Simulation summary

Compound	Symmetry	Method	Volume [Å³/atom]
BaZnIn2Ge	Imm2	HSE	26.3
ordered Cd0.4Hg0.4Zn0.2Se	Cm	SG4	27.2